Simulation summary

[revTPSS] NaCrO2 in C2/m, -4.5% biaxial strain in the (001) plane: harmonic average of the effective mass of holes over crystal directions = 2.396 mₑ, highest spin moment of any atom = 2.664 Bohr magnetons, strain energy E_s = 44.13 meV per atom, average in-plane stress (σ_xx + σ_yy)/2 (tensile > 0) = -15.15 GPa
[DFT-PBEsol] monoclinic GaAlSe₃ in Cm: harmonic average of the effective mass of holes over crystal directions = 0.758 mₑ